Simulation summary

formula & symmetry & system & functional & remark & formation energy with Fermi level in mid gap [eV] \\
\hline
Ti$_7$LiCs$_3$O$_{16}$ & P1, #1 & barium atom occupying a cesium lattice site, 1a site at x = 0.69, y = 0.32, z = 1.02, growth conditions giving the lowest defect formation energy & r²SCAN with HSE06 band edges & further charges may be stable & -0.67 \\
β-TaON & P21/c & W on Ta's site, in the growth that favours it most & r²SCAN with HSE06 band edges & - & 0.32 \\
magnesium silicide & Fm$\bar{3}$m, #225 & gadolinium atom occupying a magnesium lattice site, at the chemical potential limit most favorable to the defect & r²SCAN with HSE06 band edges & further charges may be stable & 0.90 \\
In$_2$BaO$_4$ & P2$_1$/m, #11 & interstitial barium, at the chemical potential limit most favorable to the defect & r²SCAN with HSE06 band edges & further charges may be stable & 0.50 \\
ZnSnF6 & R-3 & Zn on Sn's site, in the growth that favours it most & r²SCAN with HSE06 band edges & further charges may be stable & 1.42 \\
W$_2$La$_2$O$_9$ & P$\bar{1}$, #2 & antisite lanthanum on the tungsten sublattice, 2i site at (0.34, 0.35, 0.8), under the growth conditions most favorable for the defect & r²SCAN with HSE06 band edges & - & 4.13 \\
LaYTe3 & Cmcm & interstitial La, in the growth that favours it most & r²SCAN+rVV10 with HSE06 band edges & further charges may be stable & 1.57 \\
SrBa$_2$O$_3$ & Immm, #71 & interstitial barium, at the chemical potential limit most favorable to the defect & r²SCAN with HSE06 band edges & further charges may be stable & 1.93 \\